Compound & System & Functional & Remark & Transition level above valence band of 4H-SiC (+2/+1) [eV] & Transition level above valence band of 4H-SiC (+1/0) [eV] & Transition level above valence band of 4H-SiC (0/-2) [eV] \\
\hline
C dangling bond (backed by three C, a C on a Si site of the top layer) with As in place of the C near the interface of SiO2 on the polar faces of 4H-SiC (model 4) & 1.1 Å inside 4H-SiC from interface 1, SiO$_{2}$/4H-SiC on the (0001) Si face & TASK & one site in one model; one charge is only metastable; the same calculation in HSE06 missed its lab check & -0.90 & -0.29 & 3.70 \\